Computed values

Q: What does ωB97M-V//ωB97X-D3(BJ) give for the gas-phase dissociative electron attachment e⁻ + Sc(NH2)(OEt)2 → Sc(NH2)(OEt)⁻ + OEt (remark: not checked against measurements; a structure keeps a stray imaginary mode)?
A: The 0 K thermochemical threshold energy is 4.31 eV.

Q: What does DFT-r2SCAN give for H at the Σ13 (510)[001] symmetric tilt grain boundary in bcc W (most stable interstitial site, one solute atom per 0.77 nm²) (remark: this method missed its lab check)?
A: The segregation energy with respect to the interstitial solute in bulk W (negative if bound) is -1.24 eV.

Task: estimate the binary-encounter-Bethe (BEB) theory on G0W0 levels//ωB97X-D3(BJ) result for gaseous LaH2(OH) (name: dihydrido(hydroxo)lanthanum) (remark: not checked against measurements).
Answer: ⟨σ_ion v⟩ for Maxwellian electrons at kT_e = 2 eV 8.4e-16 m³/s, ⟨σ_ion v⟩ for Maxwellian electrons at kT_e = 3 eV 4.9e-15 m³/s, ⟨σ_ion v⟩ for Maxwellian electrons at kT_e = 5 eV 2.3e-14 m³/s and ⟨σ_ion v⟩ for Maxwellian electrons at kT_e = 10 eV 9.1e-14 m³/s

Task: estimate the ωB97M-V/C-PCM//B3LYP-D4 result for Si-C bond oxidation of Si(OH)2F-CH2SiH3 (cluster model for SiC or SiCO) by aqueous HO2⁻ (multistep oxidation in 1 M etchant with 3 extra explicit solvent waters) (remark: this method missed its lab check; probably too high, as this functional overestimates saddles with a long O-O bond).
Answer: Δ‡G at 25 °C (greatest increase from the reactants or any preceding local minimum) 130.4 kJ mol⁻¹ and base-10 logarithm of the per-bond Eyring rate in s⁻¹ at 25 °C and an etchant concentration of 1 mol L⁻¹ -10.0

Q: What does G0W0@ωB97X-D3(BJ)//ωB97X-D3(BJ) give for gaseous ZnCl2(OH2) (name: aquadichlorozinc) (remark: not checked against measurements)?
A: The ionisation energy of occupied level 8, counted from the highest, degenerate levels grouped is 17.9 eV, the ionisation energy of occupied level 9, counted from the highest, degenerate levels grouped is 18.6 eV, the ionisation energy of occupied level 10, counted from the highest, degenerate levels grouped is 21.1 eV, the ionisation energy of occupied level 11, counted from the highest, degenerate levels grouped is 24.0 eV, the ionisation energy of occupied level 12, counted from the highest, degenerate levels grouped is 24.4 eV and the ionisation energy of occupied level 13, counted from the highest, degenerate levels grouped is 34.6 eV.

Task: estimate the RPBE on r²SCAN geometries result for Sb_Ni in a-Ni50Zr50 (arithmetic mean over sites) (remark: not checked against measurements; a learned potential made the glass; only 1 site gave a value; sites were chosen for an easy hop of the host's atom).
Answer: binding energy to a neighboring Ni vacancy (positive = attractive) -0.02 eV and vacancy-mediated migration barrier into an adjacent Ni vacancy 0.59 eV

Q: What does PBEsol on rescaled r²SCAN geometries give for cleavage on the (10-11) plane of Re (P63/mmc) (cut between atomic planes 1.75 Å apart, reconstructed in a cell of 5.24 × 5.51 Å at 105°) (remark: not checked against measurements; in r2SCAN the structure is unstable, or nearly so, even before it's strained)?
A: The relaxed W_sep (two-surface total, lowest-energy r2SCAN geometry found) is 7.34 J/m2.

Q: What does DFT-HSE06 give for the Mg-S pair (MgAl–SN) in 2H-AlN (most favourable atomic arrangement for each defect charge) (remark: not checked against measurements)?
A: The lowest of the three principal elastic dipole components, charge +1, Fermi level pinned to the VBM (positive = lattice dilation) is 18.7 eV, the elastic dipole tensor, middle principal component, q = +1, EF at VBM, positive if the defect expands the lattice is 22.0 eV and the largest principal value of the elastic dipole tensor in charge state +1 with the Fermi level at the VBM (positive for lattice expansion) is 23.9 eV.

Task: estimate the LAK on r²SCAN geometries result for an O atom (bonded to 1 In and 2 Ga; 3.99 Å from the defect) at an O vacancy with one H 3.7 Å away (charge -1; as H on metal; the missing O was bonded to 1 In and 2 Ga; the metals nearest to the vacant site are In at 1.5 Å, In at 2.0 Å, In at 2.4 Å, In at 3.3 Å and Ga at 3.3 Å) in amorphous In-Ga oxide (In:Ga = 1:1) (remark: such values missed their lab check; a learned potential made the glass; it may ionize in a larger cell; metals trap two of the electrons, and in HSE06 such forms are almost never as stable as charge +1).
Answer: nuclear quadrupole coupling constant C_Q of ¹⁷O 3.36 MHz

Q: What does rev-vdW-DF2 give for an ordered monolayer of the phosphonic acid C4H11O3P (R-PO(OH)2 → RPO3H* + H*, R = butyl, H* on a surface anion) on bare tetragonal SrTiO3(001), TiO2-ended (molecules packed at 4.95 per nm², 3 to a cell) (remark: this kind of calculation missed its lab check; a proton has passed between the heads, so the equation gives their average form)?
A: The molecular layer thickness, taken as the vertical distance from the uncoated surface's top atom to the layer's top atom, H not counted is 7.9 Å.

Task: estimate the DFT-HSE06 result for the La-Nb pair (LaZr–NbZr) in baddeleyite (O2Zr) (most favourable atomic arrangement for each defect charge) (remark: the pair may not be bound; the supercell may bias an open shell's anisotropy; it may have changed its form; not checked against measurements).
Answer: CTL (-1/-2) referenced to the valence band edge, -2% in-plane biaxial strain on (001) 4.851 eV

Task: estimate the DFT-r2SCAN result for a Si dangling bond (backed by two Si and one O) near the interface of Al2O3 on Si(001) (0.6 Å into the Si from interface 1, the upper (001) face of Si against Al2O3, total charge +1, reaction: Si-H → bare Si + H in a nearby bond) (remark: one path at one site in one model; the same calculation in HSE06 missed its lab check).
Answer: backward barrier 0.73 eV

Q: What does DFT-r2SCAN give for an O atom (bonded to 3 In; 3.65 Å from the defect) at an O vacancy (charge +2; the missing O was bonded to 4 In; nearest metals In at 2.0 Å, In at 2.6 Å, In at 2.6 Å, In at 2.7 Å and In at 3.6 Å) in amorphous InGaZnO_x (In/Ga/Zn molar ratio 4/1/1) (remark: such values missed their lab check; a learned potential made the glass; includes a lasting rearrangement of the glass)?
A: The nuclear quadrupole coupling constant C_Q of ¹⁷O is 4.24 MHz and the asymmetry parameter η of the electric field gradient tensor is 0.38.

Task: estimate the r²SCAN with half a core hole result for an O atom (neighbours Ga at 1.87 Å (which has 4 O), Ga at 1.89 Å (4 O), Ga at 1.95 Å (5 O)) in amorphous ternary oxide containing gallium and zinc in a mole ratio of 2 to 1 (pristine, quenched model 4, 1 eV broadening, energies calibrated against the measured ZnO peak) (remark: not checked against measurements; a learned potential made the glass).
Answer: O K-edge absorption cross section at the 1st of 2 peaks 1.19 Mb and O K-edge XAS peak cross-section (peak 2 of 2) 1.20 Mb

Task: estimate the HSE06 ΔSCF on r²SCAN+rVV10 geometries result for a Cl atom (bonded to Si of the surface) of reacted BCl3 (split into BCl2F (with F from the slab, with no bond to the surface) and Cl (on Si)) on F/Si(111) (1 ML, one F on each top Si) (surface coverage 0.87 nm⁻²) (remark: its lab check passed, but had no case like this; an idealized termination; other products may be lower).
Answer: Cl 2p3/2 core ionization energy (relative to the vacuum level of the surface with no adsorbate, calibrated using one experimental peak) 205.35 eV

Q: What does r²SCAN+rVV10 give for the band of the antisymmetric C-H stretch of CH3 bonded to N (the higher in wavenumber of 2 such; 7 modes per cell) at the reacting site after the step Hf(NMe2)4 → Hf(NMe2)3* + NMe2* on bare Ru(0001) (1.0 nm² cell) (remark: not checked against measurements; the product may have lower forms)?
A: The per-cell infrared absorption intensity for light polarized normal to the surface is 45 km/mol.

Task: estimate the optB88-vdW//rev-vdW-DF2 result for CHNH2 adsorbed on Al/Cu-terminated θ-CuAl2(101) (remark: the same calculation in rev-vdW-DF2 missed its lab check).
Answer: E_form (ref. CH4(g), NH3(g), H2(g)) 1.29 eV

Task: estimate the DFT-r2SCAN result for zinc on the gallium sublattice at a threading edge dislocation with b = 1/3⟨11-20⟩ in hexagonal GaN (P63mc) (Burgers vector 1/3⟨11-20⟩, line along [0001], glide plane (1-100), core structure: 5/7 ring, one defect per 10.4 Å of line) (remark: this method missed its lab check in Si).
Answer: dislocation binding energy (positive = attractive), EF at 51% of the gap above the VBM, charge +1 at the core and -1 in the bulk 1.07 eV, binding energy to the dislocation in charge state +1 (positive = attractive) 3.33 eV, binding energy to the dislocation in charge state 0 (positive = attractive) 1.78 eV and binding energy to the dislocation in charge state -1 (positive = attractive) 0.52 eV

Q: What does DFT-PBEsol give for the band of the O-C stretch of CH3 bonded to O (2 modes per cell) at the reacting site after the step O-H* + SiPh(OMe)3 → O-SiPh(OMe)2* + MeOH on hydroxylated alpha-Al2O3 (0001) carrying 15.3 × 10¹⁴ bridging OH/cm² (cell area 1.4 nm²) (remark: not checked against measurements; the product may have lower forms; rough, from few k-points)?
A: The IR intensity per cell summed over both in-plane directions is 370 km/mol.

Task: estimate the PBEsol ΔSCF on r²SCAN+rVV10 geometries result for a surface O atom (bonded to H and Zn; accepting an H bond from O; 0.7 Å above the adsorbate-free surface's top heavy atom) beside reacted H2O2 (split into HO2 (on Zn) and H (on O)) on hydroxylated wz-ZnO(0001) (5.6 μ-OH nm⁻²) (surface coverage 0.92 nm⁻²) (remark: the slab has an unscreened polarization field; the slab's own field lowers the top's lines by roughly 0.2 eV against the substrate's; other products may be lower).
Answer: O 1s core ionization energy (relative to the vacuum level of the surface with no adsorbate, calibrated using one experimental peak) 534.32 eV and oxygen 1s core-electron binding energy shift (ΔCEBE) from the same level in the substrate 0.80 eV

Q: What does HSE06+D3(BJ) give for an O dangling bond (backed by one Al) with added H near the interface of amorphous Al2O3 on monolayer MoS2 (0.3 Å deep in a-Al2O3, measured from interface 2) (remark: one site in one model; includes a wider rearrangement of the stack; the carrier is trapped on other atoms nearby; a lower structure may be missing; a form with H as a separate proton is probably lower; not checked against measurements)?
A: The E_bind of H (isolated-atom reference, positive = stable against loss of the atom), same charge 0 with and without the atom is 4.97 eV.

Task: estimate the binary-encounter-Bethe (BEB) theory on G0W0 levels//ωB97X-D3(BJ) result for gaseous SbCl2(OMe) (name: dichloro(methoxo)antimony) (remark: not checked against measurements).
Answer: total ionization cross section at an incident electron energy of 100 eV 15.1 Å², total ionization cross section at an incident electron energy of 200 eV 11.8 Å², total ionization cross section at an incident electron energy of 500 eV 6.79 Å² and total ionization cross section at an incident electron energy of 1000 eV 4.08 Å²

Q: What does BEEF-vdW on rev-vdW-DF2 geometries give for an ordered monolayer of the carboxylic acid C8H8O2 (R-COOH → RCOO* + ½ H2, R = benzyl) on unmodified tantalum (110) (molecules packed at 4.35 per nm², 2 to a cell) (remark: not checked against measurements; a carboxylate has bent over, and binds through its carbon too)?
A: The reaction energy per molecule relative to the uncoated surface and gas-phase molecules (negative = favorable) is -2.98 eV.

Task: estimate the BEEF-vdW on rescaled rev-vdW-DF2 geometries result for the Ti_Zr defect 1.1 Å beneath the Si-terminated (021) surface of ZrSi2 (c < a < b setting) (remark: the same calculation in rev-vdW-DF2 missed its lab check on pure metals).
Answer: substitutional formation energy E_form (Ti supplied by solid titanium, Zr removed to solid zirconium) 0.49 eV and ΔE_seg (this site minus the equivalent site at 4.6 Å depth) -0.04 eV